Calculated properties

| Compound | System | Method | Remark | Average length of the stretching bonds [Å] | Cartesian force constant of the bonded pair projected onto the bond axis [eV/Å²] | H···O H-bond distance [Å] |
|---|---|---|---|---|---|---|
| amorphous SiO2 surface model (OH coverage = 4.1 nm⁻²) | band of the O-H stretch of hydrogen-bonded OH bonded to Si (the 3rd highest in wavenumber of 3 such; one mode per cell) at the reacting site before the step O-H* + SiMe3Cl → O-SiMe3* + HCl, slab model with a cell area of 1.5 nm² | r2SCAN+rVV10 | one small patch, and a learned potential made the glass | 0.974 | 42.7 | 1.70 |